Relaxed structures from a DFT study of C on Si's site near the interface of SiO2 on the polar faces of 4H-SiC

They can include metastable forms and reference structures, such as a clean host or a free molecule. Learned potentials proposed many of the starting structures, and made any amorphous part.

A periodic cell (C92H8O63Si119, charge +1, net moment 1 μB), relaxed in r2SCAN:
282
Lattice="11.0972 0 0 -0.4268 11.089 0 -0.8096 0.6209 25.9901" pbc="T T T"
C 4.057 4.622 0.511
C 3.177 7.62 0.634
C 7.993 1.033 0.692
C 4.928 1.626 0.667
C 7.041 3.878 0.745
C 0.985 5.295 0.721
C 6.16 6.854 0.677
C 8.303 9.019 0.68
C 2.334 10.557 0.677
C 10.882 0.098 0.784
C 1.899 2.382 0.761
C 10.041 3.036 0.766
C 9.196 6.044 0.784
C 0.193 8.274 0.796
C 5.328 9.81 0.77
Si 3.63 2.894 1.249
Si 2.764 5.853 1.174
Si 7.057 10.314 1.244
Si 6.609 2.162 1.311
Si 5.743 5.122 1.27
Si 7.861 7.315 1.322
Si 4.889 8.082 1.324
Si 1.901 8.815 1.327
Si 4.048 11.029 1.348
Si 1.484 0.66 1.369
Si 0.618 3.573 1.38
Si 8.749 4.297 1.364
Si -0.219 6.58 1.427
Si 9.998 9.489 1.378
Si 9.654 1.354 1.481
C 2.761 5.838 3.125
C 6.611 2.139 3.209
C 3.63 2.892 3.169
C 8.747 4.344 3.242
C 5.74 5.102 3.177
C 7.889 7.309 3.211
C 4.891 8.065 3.208
C 1.916 8.808 3.218
C 7.051 10.304 3.172
C 4.04 11.022 3.228
C 1.493 0.658 3.25
C 9.617 1.379 3.318
C 0.632 3.603 3.257
C -0.213 6.562 3.278
C 10.013 9.511 3.257
Si 6.182 0.42 3.842
Si 5.324 3.379 3.829
Si 2.351 4.122 3.822
Si 7.449 5.586 3.837
Si 4.462 6.334 3.815
Si 1.507 7.071 3.842
Si 6.604 8.565 3.822
Si 3.199 1.172 3.855
Si 0.225 1.888 3.909
Si 8.31 2.623 3.876
Si 10.453 4.835 3.882
Si 9.589 7.798 3.881
Si 3.617 9.299 3.859
Si 0.63 10.023 3.876
Si 8.737 10.745 3.889
C 6.18 0.411 5.74
C 5.326 3.374 5.733
C 2.353 4.121 5.733
C 7.453 5.59 5.733
C 4.465 6.337 5.72
C 1.503 7.071 5.739
C 6.602 8.56 5.724
C 3.196 1.166 5.756
C 0.213 1.891 5.786
C 8.307 2.625 5.759
C 10.452 4.844 5.762
C 9.594 7.801 5.763
C 3.617 9.297 5.753
C 0.632 10.025 5.77
C 8.734 10.75 5.771
Si 1.494 0.663 6.402
Si 9.59 1.39 6.381
Si 6.597 2.13 6.371
Si 3.626 2.887 6.383
Si 0.65 3.623 6.378
Si 8.737 4.355 6.367
Si 5.742 5.104 6.355
Si 2.773 5.84 6.379
Si -0.206 6.573 6.368
Si 7.875 7.32 6.358
Si 4.896 8.06 6.366
Si 1.918 8.793 6.388
Si 10.021 9.526 6.396
Si 7.026 10.272 6.389
Si 4.049 11.019 6.387
C 8.738 4.357 8.245
C 5.734 5.111 8.24
C -0.205 6.581 8.245
C 7.869 7.332 8.235
C 1.487 0.67 8.291
C 9.585 1.391 8.255
C 6.589 2.125 8.256
C 3.622 2.885 8.283
C 0.651 3.628 8.258
C 2.767 5.843 8.277
C 4.895 8.063 8.263
C 1.915 8.797 8.278
C 10.018 9.535 8.28
C 7.021 10.279 8.282
C 4.043 11.02 8.284
Si 7 3.855 8.84
Si 9.171 6.113 8.83
Si 7.883 0.916 8.918
Si 4.892 1.65 8.943
Si 1.919 2.4 8.928
Si 10.047 3.106 8.855
Si 4.043 4.607 8.921
Si 1.062 5.346 8.915
Si 6.172 6.83 8.892
Si 3.198 7.565 8.921
Si 0.207 8.3 8.906
Si 8.305 9.045 8.907
Si 5.317 9.782 8.925
Si 2.341 10.522 8.92
Si -0.655 11.265 8.912
C 10.056 3.097 10.716
C 6.988 3.851 10.691
C 9.166 6.123 10.678
C 7.882 0.925 10.828
C 1.912 2.413 10.833
C 4.042 4.613 10.827
C 1.056 5.346 10.824
C 6.17 6.833 10.789
C 3.197 7.571 10.826
C 0.198 8.298 10.795
C 8.299 9.048 10.801
C 5.314 9.786 10.829
C 2.332 10.527 10.807
C -0.664 11.278 10.802
C 4.884 1.653 10.871
Si 8.732 4.361 11.113
Si 1.475 0.68 11.421
Si 5.773 5.098 11.402
Si -0.256 6.566 11.411
Si 7.883 7.304 11.402
Si 1.899 8.804 11.432
Si 10.015 9.548 11.409
Si 9.589 1.43 11.466
Si 6.608 2.168 11.463
Si 3.604 2.906 11.512
Si 0.606 3.627 11.469
Si 2.767 5.849 11.467
Si 4.903 8.065 11.477
Si 7.022 10.284 11.453
Si 4.024 11.002 11.492
C 8.743 4.341 12.837
C 1.479 0.682 13.275
C 5.818 5.084 13.281
C -0.284 6.539 13.311
C 7.903 7.275 13.297
C 1.879 8.801 13.304
C 10.018 9.563 13.277
C 7.021 10.285 13.34
C 9.587 1.457 13.438
C 6.622 2.181 13.394
C 0.568 3.63 13.417
C 2.785 5.864 13.37
C 4.92 8.06 13.418
C 4.021 10.984 13.411
C 3.585 2.926 13.471
Si 7.638 5.443 13.817
Si 8.356 2.885 13.9
Si 10.196 4.799 13.87
Si 4.555 6.304 13.941
Si 1.422 7.079 13.914
Si 9.596 7.822 13.869
Si 0.618 10.052 13.904
Si 8.73 10.784 13.945
Si 6.168 0.435 13.985
Si 3.164 1.153 13.978
Si 0.227 1.88 14.009
Si 5.348 3.418 13.98
Si 6.662 8.533 13.982
Si 2.246 4.202 14.06
Si 3.554 9.221 14.054
C 8.719 4.413 15.164
H 1.259 7.153 15.359
O 9.535 7.96 15.498
O 0.669 10.225 15.548
O 6.046 0.451 15.598
O 2.957 1.036 15.607
O 5.508 3.632 15.61
O 4.788 6.168 15.568
O 6.987 8.576 15.612
O 8.734 10.533 15.575
O 0.43 1.671 15.667
O 1.982 4.493 15.671
O 3.315 8.949 15.668
Si 1.531 0.558 16.242
H 8.698 4.455 16.25
Si 8.484 9.024 16.151
Si 5.175 4.919 16.542
H 10.392 1.778 17.13
Si 2.384 5.141 17.115
O 2.431 6.758 17.109
Si 3.056 8.26 17.136
Si 6.205 0.77 17.165
O 7.433 1.807 17.322
O 3.864 4.571 17.42
O 6.262 5.291 17.669
O 8.747 8.989 17.717
O 1.649 0.436 17.841
O 4.868 1.479 17.764
O 4.517 8.203 17.81
O 6.061 10.427 17.882
O 9.994 1.548 17.98
O 2.054 9.117 18.078
O 1.479 4.588 18.336
Si 8.585 2.188 18.394
O 8.712 3.812 18.505
O 8.939 6.515 18.705
Si 5.561 9.088 18.655
Si 8.374 8.017 18.952
O 6.762 8.082 19.047
Si 1.457 10.344 18.96
Si 4.537 2.235 19.167
O 2.975 2.623 19.307
Si 5.869 5.057 19.268
O 5.472 3.503 19.436
Si 8.689 5.107 19.481
Si 1.861 3.725 19.671
H 4.817 5.956 19.734
O 0.031 10.07 19.66
O 8.123 1.517 19.794
O 4.848 9.572 20.008
O 7.217 5.254 20.143
O 0.509 3.019 20.222
O 2.491 10.671 20.186
O 4.946 1.179 20.313
O 9.018 8.63 20.286
O 9.786 4.899 20.642
Si 4.042 10.779 20.693
Si 10.049 9.749 20.821
O 2.406 4.699 20.881
Si 8.624 1.227 21.297
Si -0.538 3.64 21.308
O 9.193 11.032 21.322
O 1.043 6.774 21.744
O 9.496 2.521 21.762
O -0.273 9.093 22.084
O 7.294 1.03 22.228
Si 1.622 5.314 22.166
O 4.507 10.687 22.248
O 0.384 4.284 22.501
Si 0.194 7.715 22.752
Si 5.598 11.557 23.093
O 9.993 6.833 23.217
O 2.486 5.589 23.51
O 5.126 1.527 23.915
O 1.158 8.048 24.021
O 8.93 4.418 24.077
O 3.813 3.605 24.224
O 9.924 1.98 24.343
O 4.984 5.997 24.301
O 3.929 8.313 24.28
O 6.673 8.253 24.279
O 6.244 10.683 24.28
Si 9.632 5.865 24.449
O 8.826 10.355 24.355
O 2.455 1.387 24.598
Si 3.598 5.146 24.6
O 2.349 10.286 24.567
O 0.23 11.102 24.562
Si 3.928 2.113 24.803
Si 5.285 7.535 24.792
Si 2.425 8.666 24.801
Si 7.379 9.676 24.806
Si 9.801 11.573 24.932
Si 8.901 3.071 25.017
C 1.527 11.263 25.097
O 7.526 2.111 25.287
O -0.055 5.697 25.284
O 8.557 6.718 25.335
H 6.272 4.488 25.639
H 1.02 3.002 25.656
H -0.636 8.851 25.692
H 4.482 10.442 25.668

A periodic cell (C92H8O63Si119, charge +2), relaxed in r2SCAN:
282
Lattice="11.0972 0 0 -0.4268 11.089 0 -0.8096 0.6209 25.9901" pbc="T T T"
C 4.055 4.622 0.508
C 3.177 7.621 0.628
C 7.995 1.034 0.683
C 4.926 1.627 0.662
C 7.038 3.877 0.74
C 0.981 5.292 0.709
C 6.162 6.854 0.673
C 8.305 9.019 0.675
C 2.334 10.558 0.674
C 10.883 0.097 0.78
C 1.899 2.382 0.756
C 10.039 3.034 0.761
C 9.199 6.04 0.773
C 0.195 8.274 0.792
C 5.328 9.81 0.765
Si 3.628 2.897 1.245
Si 2.765 5.858 1.17
Si 7.055 10.315 1.238
Si 6.603 2.162 1.307
Si 5.739 5.123 1.266
Si 7.858 7.321 1.319
Si 4.888 8.084 1.319
Si 1.903 8.819 1.324
Si 4.046 11.031 1.344
Si 1.482 0.661 1.365
Si 0.614 3.571 1.377
Si 8.746 4.294 1.36
Si -0.22 6.587 1.427
Si 9.997 9.492 1.374
Si 9.653 1.354 1.478
C 2.76 5.838 3.121
C 1.493 0.658 3.248
C 6.612 2.138 3.204
C 3.63 2.892 3.167
C 8.747 4.344 3.238
C 5.74 5.101 3.173
C 7.89 7.308 3.207
C 4.891 8.065 3.204
C 1.916 8.808 3.215
C 7.052 10.304 3.168
C 4.041 11.021 3.225
C 9.617 1.379 3.315
C 0.632 3.604 3.254
C -0.212 6.562 3.274
C 10.014 9.511 3.254
Si 6.181 0.42 3.84
Si 5.323 3.379 3.827
Si 2.351 4.123 3.82
Si 7.447 5.586 3.835
Si 4.461 6.335 3.813
Si 1.507 7.073 3.841
Si 6.602 8.567 3.82
Si 3.199 1.173 3.853
Si 0.225 1.888 3.908
Si 8.309 2.623 3.873
Si 10.451 4.835 3.88
Si 9.588 7.8 3.88
Si 3.617 9.301 3.857
Si 0.63 10.024 3.874
Si 8.737 10.746 3.888
C 6.181 0.41 5.738
C 5.326 3.373 5.73
C 2.354 4.121 5.731
C 7.453 5.59 5.73
C 4.465 6.336 5.718
C 1.503 7.07 5.737
C 6.602 8.559 5.721
C 3.197 1.165 5.755
C 0.214 1.89 5.784
C 8.307 2.625 5.757
C 10.452 4.843 5.76
C 9.594 7.801 5.761
C 3.618 9.297 5.751
C 0.633 10.025 5.768
C 8.735 10.749 5.77
Si 1.495 0.662 6.401
Si 9.592 1.39 6.381
Si 6.598 2.129 6.37
Si 3.626 2.885 6.382
Si 0.65 3.622 6.378
Si 8.738 4.354 6.365
Si 5.743 5.102 6.353
Si 2.774 5.838 6.378
Si -0.205 6.571 6.367
Si 7.876 7.319 6.357
Si 4.897 8.059 6.365
Si 1.919 8.792 6.387
Si 10.023 9.525 6.395
Si 7.027 10.271 6.389
Si 4.05 11.018 6.386
C 8.737 4.357 8.244
C 5.734 5.111 8.238
C -0.204 6.581 8.244
C 7.869 7.331 8.233
C 1.487 0.67 8.29
C 9.585 1.391 8.255
C 6.589 2.124 8.255
C 3.622 2.885 8.282
C 0.652 3.628 8.258
C 2.767 5.843 8.276
C 4.895 8.063 8.261
C 1.915 8.797 8.277
C 10.019 9.535 8.279
C 7.021 10.278 8.281
C 4.044 11.019 8.283
Si 7.001 3.854 8.84
Si 9.172 6.112 8.83
Si 7.883 0.914 8.92
Si 4.893 1.648 8.944
Si 1.92 2.399 8.93
Si 10.048 3.105 8.856
Si 4.043 4.606 8.922
Si 1.063 5.345 8.916
Si 6.173 6.828 8.893
Si 3.199 7.564 8.922
Si 0.208 8.298 8.907
Si 8.306 9.043 8.908
Si 5.319 9.781 8.926
Si 2.342 10.52 8.921
Si -0.653 11.264 8.914
C 10.057 3.096 10.719
C 6.987 3.85 10.69
C 9.166 6.124 10.678
C 7.883 0.925 10.828
C 1.912 2.413 10.833
C 4.042 4.613 10.826
C 1.056 5.346 10.824
C 6.17 6.833 10.788
C 3.197 7.571 10.826
C 0.197 8.298 10.795
C 8.299 9.048 10.801
C 5.313 9.786 10.829
C 2.332 10.527 10.807
C -0.664 11.278 10.802
C 4.884 1.653 10.871
Si 8.728 4.365 11.115
Si 1.473 0.682 11.425
Si 5.771 5.1 11.405
Si -0.258 6.567 11.415
Si 7.881 7.306 11.405
Si 1.897 8.806 11.436
Si 10.014 9.549 11.413
Si 9.587 1.431 11.472
Si 6.606 2.169 11.468
Si 3.603 2.908 11.518
Si 0.605 3.629 11.475
Si 2.765 5.85 11.472
Si 4.902 8.067 11.482
Si 7.02 10.286 11.457
Si 4.023 11.003 11.497
C 8.748 4.335 12.838
C 1.48 0.681 13.276
C 5.822 5.082 13.28
C -0.283 6.537 13.313
C 7.905 7.272 13.297
C 1.88 8.8 13.305
C 10.02 9.562 13.278
C 7.022 10.284 13.34
C 9.588 1.455 13.44
C 6.623 2.18 13.396
C 0.569 3.629 13.418
C 2.787 5.863 13.371
C 4.922 8.058 13.418
C 4.022 10.982 13.412
C 3.586 2.925 13.473
Si 7.638 5.442 13.822
Si 8.355 2.885 13.907
Si 10.196 4.799 13.876
Si 4.556 6.304 13.948
Si 1.421 7.08 13.921
Si 9.596 7.822 13.875
Si 0.618 10.053 13.911
Si 6.167 0.434 13.993
Si 3.164 1.153 13.985
Si 0.228 1.88 14.017
Si 5.349 3.419 13.988
Si 6.662 8.533 13.988
Si 8.729 10.783 13.952
Si 2.245 4.204 14.069
Si 3.553 9.221 14.062
C 8.718 4.415 15.166
H 1.257 7.154 15.365
O 9.535 7.96 15.501
O 6.045 0.45 15.602
O 2.958 1.034 15.61
O 5.512 3.634 15.612
O 4.794 6.168 15.569
O 6.988 8.574 15.613
O 0.669 10.226 15.551
O 8.734 10.531 15.578
O 0.433 1.673 15.668
O 1.976 4.495 15.674
O 3.313 8.945 15.669
Si 8.484 9.024 16.161
Si 1.532 0.558 16.251
H 8.696 4.457 16.252
Si 5.176 4.919 16.55
H 10.403 1.795 17.148
Si 2.381 5.141 17.123
O 2.431 6.758 17.108
Si 3.056 8.259 17.144
Si 6.208 0.768 17.172
O 7.438 1.804 17.318
O 3.861 4.568 17.417
O 6.262 5.293 17.675
O 8.748 8.989 17.723
O 1.649 0.438 17.846
O 4.872 1.477 17.769
O 4.518 8.203 17.811
O 6.065 10.422 17.881
O 9.995 1.547 17.988
O 2.052 9.119 18.078
O 1.477 4.585 18.34
Si 8.585 2.19 18.396
O 8.712 3.813 18.5
O 8.941 6.515 18.705
Si 5.562 9.086 18.659
Si 8.374 8.014 18.958
O 6.762 8.079 19.049
Si 1.456 10.344 18.965
Si 4.54 2.234 19.172
O 2.977 2.622 19.308
Si 5.872 5.057 19.277
O 5.475 3.502 19.437
Si 8.691 5.107 19.481
Si 1.862 3.721 19.675
H 4.819 5.954 19.742
O 0.028 10.071 19.66
O 8.118 1.521 19.795
O 4.848 9.572 20.01
O 7.222 5.253 20.148
O 0.513 3.013 20.229
O 2.49 10.669 20.19
O 4.946 1.178 20.318
O 9.017 8.628 20.293
O 9.791 4.897 20.638
Si 4.041 10.777 20.695
Si 10.046 9.752 20.821
O 2.406 4.698 20.884
Si 8.622 1.23 21.296
Si -0.538 3.638 21.308
O 9.19 11.034 21.323
O 1.043 6.777 21.741
O 9.493 2.523 21.766
O -0.273 9.101 22.086
O 7.294 1.032 22.231
Si 1.618 5.316 22.163
O 4.503 10.684 22.252
O 0.379 4.289 22.504
Si 0.194 7.72 22.745
Si 5.596 11.555 23.089
O 9.991 6.838 23.211
O 2.48 5.595 23.511
O 5.128 1.526 23.918
O 1.154 8.05 24.02
O 8.924 4.419 24.077
O 3.809 3.606 24.222
O 9.922 1.978 24.342
O 4.984 5.996 24.3
O 6.679 8.248 24.279
O 3.931 8.314 24.277
O 6.242 10.681 24.281
Si 9.63 5.865 24.433
O 8.828 10.352 24.353
O 2.452 1.389 24.596
Si 3.596 5.147 24.591
O 2.353 10.289 24.565
O 0.231 11.098 24.56
Si 3.925 2.113 24.794
Si 5.286 7.534 24.783
Si 2.425 8.668 24.79
Si 7.379 9.676 24.797
Si 9.802 11.571 24.923
Si 8.899 3.07 25.009
C 1.527 11.264 25.092
O 7.523 2.108 25.286
O -0.061 5.709 25.284
O 8.563 6.721 25.335
H 6.27 4.485 25.635
H 1.019 3.003 25.651
H -0.634 8.85 25.687
H 4.484 10.442 25.663

A periodic cell (C92H8O63Si119, charge -2), relaxed in r2SCAN:
282
Lattice="11.0972 0 0 -0.4268 11.089 0 -0.8096 0.6209 25.9901" pbc="T T T"
C 4.084 4.642 0.497
C 4.932 1.65 0.61
C 7.984 1.062 0.715
C 1 5.324 0.749
C 6.168 6.899 0.703
C 3.21 7.625 0.673
C 8.29 9.059 0.71
C 10.866 0.122 0.813
C 1.891 2.398 0.77
C 10.04 3.062 0.78
C 7.053 3.914 0.77
C 9.193 6.063 0.806
C 0.141 8.28 0.82
C 5.318 9.835 0.799
C 2.31 10.585 0.783
Si 3.64 2.89 1.196
Si 2.792 5.872 1.163
Si 1.883 8.835 1.214
Si 6.584 2.186 1.286
Si 5.751 5.152 1.27
Si 7.866 7.339 1.327
Si 7.039 10.344 1.263
Si 4.023 11.077 1.295
Si 1.489 0.685 1.379
Si 0.634 3.588 1.371
Si 8.75 4.318 1.376
Si -0.222 6.589 1.442
Si 4.884 8.105 1.351
Si 9.989 9.511 1.401
Si 9.648 1.377 1.491
C 2.762 5.845 3.136
C 6.602 2.155 3.212
C 3.63 2.906 3.162
C 5.74 5.123 3.19
C 7.887 7.328 3.229
C 4.889 8.084 3.237
C 1.897 8.794 3.226
C 7.044 10.323 3.196
C 4.032 11.04 3.219
C 1.48 0.671 3.273
C 9.608 1.398 3.334
C 0.629 3.615 3.266
C 8.746 4.359 3.261
C -0.219 6.569 3.3
C 10.005 9.528 3.282
Si 6.164 0.434 3.832
Si 3.196 1.183 3.835
Si 5.317 3.39 3.815
Si 2.355 4.129 3.809
Si 7.447 5.601 3.836
Si 4.455 6.349 3.813
Si 1.508 7.082 3.839
Si 6.599 8.581 3.827
Si 3.59 9.312 3.834
Si 0.223 1.897 3.91
Si 8.298 2.636 3.872
Si 10.455 4.843 3.885
Si 9.59 7.808 3.883
Si 0.64 10.019 3.866
Si 8.733 10.76 3.894
C 6.172 0.421 5.747
C 5.32 3.385 5.738
C 2.349 4.126 5.739
C 7.449 5.6 5.744
C 4.46 6.346 5.732
C 6.599 8.57 5.74
C 3.191 1.176 5.76
C 0.205 1.901 5.798
C 8.299 2.635 5.769
C 10.447 4.849 5.775
C 1.497 7.069 5.755
C 9.59 7.809 5.777
C 3.61 9.308 5.757
C 0.626 10.032 5.781
C 8.728 10.761 5.785
Si 5.734 5.113 6.349
Si 1.488 0.67 6.391
Si 9.583 1.401 6.377
Si 6.588 2.14 6.363
Si 3.619 2.894 6.373
Si 0.646 3.63 6.374
Si 8.731 4.363 6.363
Si 2.766 5.845 6.373
Si -0.21 6.579 6.366
Si 7.87 7.331 6.356
Si 4.887 8.073 6.356
Si 1.912 8.799 6.376
Si 10.017 9.536 6.39
Si 7.017 10.284 6.384
Si 4.04 11.027 6.375
C 5.73 5.113 8.247
C 7.864 7.334 8.244
C 1.482 0.673 8.296
C 9.579 1.395 8.262
C 6.584 2.129 8.261
C 3.618 2.888 8.288
C 0.647 3.631 8.264
C 8.733 4.36 8.254
C 2.763 5.843 8.286
C -0.211 6.583 8.254
C 4.889 8.067 8.268
C 1.909 8.799 8.284
C 10.013 9.538 8.288
C 7.016 10.283 8.29
C 4.037 11.023 8.289
Si 10.041 3.11 8.849
Si 6.994 3.86 8.836
Si 9.164 6.116 8.827
Si 7.876 0.921 8.911
Si 4.885 1.653 8.933
Si 1.914 2.403 8.92
Si 4.037 4.611 8.914
Si 1.056 5.349 8.908
Si 6.165 6.834 8.885
Si 3.191 7.568 8.913
Si 0.2 8.303 8.899
Si 8.298 9.049 8.9
Si 5.31 9.786 8.917
Si 2.334 10.525 8.911
Si -0.661 11.269 8.904
C 10.05 3.096 10.719
C 6.984 3.849 10.695
C 9.161 6.12 10.684
C 7.878 0.923 10.832
C 1.908 2.41 10.836
C 4.038 4.61 10.832
C 1.051 5.344 10.828
C 6.165 6.83 10.792
C 3.192 7.568 10.829
C 0.192 8.297 10.799
C 8.295 9.046 10.804
C 5.309 9.784 10.832
C 2.327 10.525 10.809
C -0.668 11.275 10.806
C 4.88 1.651 10.874
Si 8.731 4.355 11.109
Si 1.472 0.676 11.412
Si 5.77 5.093 11.395
Si -0.258 6.562 11.401
Si 7.88 7.3 11.392
Si 1.896 8.8 11.422
Si 10.012 9.544 11.401
Si 7.019 10.28 11.445
Si 9.586 1.426 11.455
Si 6.605 2.164 11.454
Si 3.601 2.901 11.502
Si 0.604 3.622 11.458
Si 2.764 5.844 11.459
Si 4.9 8.06 11.467
Si 4.021 10.998 11.482
C 8.735 4.337 12.836
C 1.474 0.676 13.274
C 5.812 5.079 13.282
C -0.289 6.533 13.31
C 7.897 7.27 13.295
C 1.874 8.796 13.301
C 10.013 9.558 13.276
C 7.017 10.278 13.339
C 9.581 1.451 13.444
C 6.617 2.175 13.395
C 0.561 3.624 13.418
C 2.779 5.857 13.371
C 4.915 8.052 13.418
C 4.016 10.978 13.41
C 3.579 2.919 13.473
Si 7.633 5.437 13.81
Si 8.352 2.877 13.894
Si 10.192 4.792 13.862
Si 4.55 6.296 13.935
Si 1.417 7.072 13.905
Si 9.592 7.814 13.858
Si 0.614 10.044 13.894
Si 8.725 10.775 13.943
Si 6.164 0.425 13.976
Si 3.16 1.145 13.971
Si 0.224 1.872 14.002
Si 5.344 3.41 13.973
Si 6.657 8.525 13.972
Si 3.55 9.213 14.043
Si 2.241 4.193 14.052
C 8.716 4.406 15.163
H 1.255 7.148 15.352
O 9.532 7.944 15.492
O 0.665 10.211 15.543
O 6.047 0.428 15.593
O 2.954 1.023 15.604
O 5.502 3.618 15.607
O 4.782 6.155 15.568
O 6.98 8.559 15.607
O 8.728 10.514 15.578
O 0.43 1.659 15.665
O 1.977 4.475 15.67
O 3.31 8.933 15.66
Si 8.477 9.002 16.146
Si 1.529 0.542 16.237
H 8.696 4.446 16.249
Si 5.169 4.903 16.537
H 10.377 1.759 17.088
Si 2.376 5.115 17.116
O 2.421 6.734 17.108
Si 3.061 8.231 17.121
Si 6.203 0.733 17.16
O 7.427 1.77 17.328
O 3.859 4.554 17.416
O 6.253 5.264 17.671
O 8.738 8.941 17.712
O 4.861 1.431 17.755
O 4.531 8.153 17.774
O 1.224 11.493 17.834
O 9.993 1.517 17.942
O 6.065 10.384 17.864
O 2.074 9.094 18.071
O 1.475 4.556 18.333
Si 8.588 2.137 18.398
O 8.699 3.762 18.515
Si 5.553 9.048 18.638
O 8.919 6.463 18.709
Si 8.369 7.973 18.954
O 6.756 8.05 19.048
Si 1.457 10.312 18.957
Si 4.519 2.183 19.161
O 2.956 2.573 19.262
Si 5.855 5.009 19.269
O 5.456 3.454 19.412
Si 8.679 5.056 19.497
O 0.02 10.017 19.619
Si 1.848 3.673 19.669
H 4.804 5.907 19.735
O 8.15 1.432 19.781
O 4.798 9.529 19.958
O 7.201 5.203 20.144
O 0.483 2.977 20.191
O 2.474 10.638 20.188
O 4.929 1.129 20.3
O 9.024 8.58 20.279
O 9.774 4.846 20.65
Si 4.031 10.731 20.706
Si 10.077 9.683 20.823
O 2.416 4.612 20.875
Si 8.631 1.15 21.305
Si -0.539 3.582 21.319
O 9.223 10.968 21.312
O 9.488 2.461 21.74
O 1.113 6.665 21.806
O -0.2 9.003 22.025
O 7.294 0.94 22.194
Si 1.67 5.187 22.217
O 4.548 10.596 22.221
O 0.384 4.21 22.494
Si 0.277 7.66 22.783
Si 5.564 11.546 23.098
O 10.038 6.825 23.233
O 2.586 5.363 23.516
O 5.066 1.54 23.773
O 1.258 8.058 23.99
O 8.956 4.425 24.078
O 4.994 6.216 24.239
O 9.911 1.985 24.349
O 2.437 2.292 24.259
O 6.683 8.341 24.295
O 3.934 8.494 24.345
O 8.771 10.413 24.347
O 6.203 10.751 24.337
O 4.589 3.832 24.365
Si 9.644 5.875 24.48
Si 3.934 2.348 24.639
Si 3.777 5.176 24.607
O 2.402 10.462 24.589
O 0.176 11.066 24.628
Si 5.263 7.69 24.822
Si 7.355 9.75 24.846
Si 2.392 8.837 24.869
Si 8.904 3.084 25.034
Si 9.787 11.585 24.966
O 7.523 2.136 25.299
O -0.042 5.721 25.299
O 8.545 6.714 25.34
C 1.244 10.566 25.403
H 1.108 2.939 25.656
H 6.273 4.518 25.665
H -0.736 8.847 25.717
H 4.478 10.466 25.699
